First-principles data

Q: What does harmonic phonons in HSE06 (as a correction to r2SCAN's) give for cubic PoO₂ (polonium dioxide) (Fm-3m)?
A: The highest phonon at Γ without the LO shift by HSE06 is 477 cm⁻¹, the most imaginary phonon (negative, or 0 if there is none) by HSE06 is -132 cm⁻¹, the lowest optical phonon at Γ (negative if imaginary) by HSE06 is 23 cm⁻¹, the lowest frequency by HSE06 among the waves that double the primitive cell (negative if imaginary) is -84.8 cm⁻¹ and the top of the phonon spectrum by HSE06 is 572 cm⁻¹.